{"compound": "dissociation of adsorbed CH₃CH(CH₃)OH into adsorbed CH₃CH(CH₂)OH and H on Ru(0001) with 1.9 preadsorbed Cp ligands per nm²", "system": "1.59 nm² cell", "method": "RPBE//rev-vdW-DF2", "remark": "the reactant is unbound in this method, so this means little", "activation barrier from the adsorbed reactant [eV]": 1.06}
{"compound": "wurtzite GaN", "space_group": "P6₃mc, #186", "system": "B_{Ga}–Sc_{Ga} pair, charge +1, spin 1/2, about Cs symmetry, nucleus: Ga with 4 N at 1.92 to 1.94 Å, 1.94 Å from the atom with the most spin, mean of 2 alike", "method": "HSE06", "remark": "the isotropic part lacks core polarization", "principal ⁶⁹Ga hyperfine value (smallest in size) [MHz]": -101, "principal ⁶⁹Ga hyperfine value (middle in size) [MHz]": -102, "principal ⁶⁹Ga hyperfine value (largest in size) [MHz]": -104}
{"compound": "aqueous-phase scission of the Si-C linkage by HF in the Si(OH)₃-CH₃ cluster representing a low-κ SiCOH dielectric", "system": "4 further explicit waters, etchant at 1 mol/L, an alternative to the lowest path found, associative path", "method": "ωB97M-V/SMD//B3LYP-D4", "remark": "this method missed its lab check", "Gibbs energy barrier at 25 °C (largest rise from the reactants or any minimum reached first) [kJ/mol]": 168.8}
{"compound": "decomposition Al(C₂H₅)₃I* → Al(C₂H₅)₂I* + C₂H₅* on θ-CuAl₂(101) with Al/Cu termination", "method": "RPBE//rev-vdW-DF2", "remark": "the surface itself rearranges; the barrier may be too low, as DFT didn't follow the whole path", "activation barrier from the adsorbed reactant [eV]": 0.58}